Compound & System & Theory & Result \\
\hline
gas-phase abstraction Cu(P(CH3)3)Cp + CH3 → Cu(P(CH2)(CH3)2)Cp + CH4 & - & ωB97X-D3(BJ) & length of the first reactant's carbon–hydrogen bond undergoing reaction 1.10 Å; Mayer bond order in reactant 1 of the C–H bond involved in the reaction 0.94; Hirshfeld partial charge on the Cu atom of the first reactant 0.28 e; Hirshfeld partial charge on C at the reaction center of the first reactant -0.17 e \\
reactant complex of the gas-phase abstraction Pt(CH3)2(cod) + F → Pt(CH2)(CH3)(cod) + HF & doublet; cod: 1,5-cyclooctadiene & ωB97X-D3(BJ) & scissile C–H bond distance 1.10 Å; C-H MBO (bond broken on reaction) 0.95; r(F–H) for the bond made in the reaction 2.52 Å; F–H Mayer BO (bond made in the reaction) 0.00 \\